First-principles data

formula & space group & theory & remark & enthalpy of formation [eV per atom] \\
\hline
MgCdZnTe3 & P3m1 & GGA-PBEsol & doubtful: it includes the strain energy of another functional's geometry & -0.50 \\